Computed values

formula & case & theory & remark & dissociation energy at 0 K [eV] \\
\hline
gas-phase SiCl3 elimination from Zn(SiCl3)Cl⁻ yielding ZnCl⁻ & - & ωB97M-V//ωB97X-D3(BJ) & not checked against measurements & 2.26 \\
breakup of free GeCl2(NH3)⁻ (a cluster of weakly interacting fragments) into the GeCl2⁻ anion and neutral NH3 & - & ωB97M-V//ωB97X-D3(BJ) & not checked against measurements & 0.26 \\
formation of LaI2⁺ by gas-phase elimination of atomic I from the rearranged molecular ion LaI3⁺ & - & ωB97M-V//ωB97X-D3(BJ) & not checked against measurements; includes a large, rough spin-orbit shift & 1.10 \\
Cl⁺ elimination from SnHCl2⁺ in vacuum to yield SnHCl & - & ωB97M-V//ωB97X-D3(BJ) & not checked against measurements & 7.23 \\
gas-phase dissociation Et2O⁺ → CH3CH2OCH2⁺ + CH3 & parent molecule: diethyl ether & ωB97M-V//ωB97X-D3(BJ) & not checked against measurements & 1.07 \\
OH⁻ + W(OH)3 fragmentation channel of gas-phase W(OH)4⁻ & - & ωB97M-V//ωB97X-D3(BJ) & not checked against measurements; a ground state's spin is unsure & 3.55 \\
the gas-phase dissociation In(SiCl3)Cl2⁺ → InCl2 + SiCl3⁺ & - & ωB97M-V//ωB97X-D3(BJ) & not checked against measurements & 0.71 \\
gas-phase dissociation InMe(OSiH3)⁺ → In(OSiH3) + CH3⁺ & - & ωB97M-V//ωB97X-D3(BJ) & not checked against measurements & 3.56 \\
reaction SiH⁺(g) → Si(g) + H⁺(g) & - & ωB97M-V//ωB97X-D3(BJ) & not checked against measurements & 8.82 \\
gas-phase dissociation Sc(SiH3)3⁺ (rearranged) → Sc(SiH3)2 + SiH3⁺ & - & ωB97M-V//ωB97X-D3(BJ) & not checked against measurements; unsure, as CCSD(T) disagrees & 3.98 \\
the gas-phase dissociation Ir(thd)(CO)2⁻ → Ir(CO)2⁻ + thd & thd: 2,2,6,6-tetramethyl-3,5-heptanedionato & ωB97M-V//ωB97X-D3(BJ) & not checked against measurements & 3.46 \\
dissociation of BH2(CO)⁻ into BH(CO)⁻ and H in the gas phase & - & ωB97M-V//ωB97X-D3(BJ) & not checked against measurements & 3.88 \\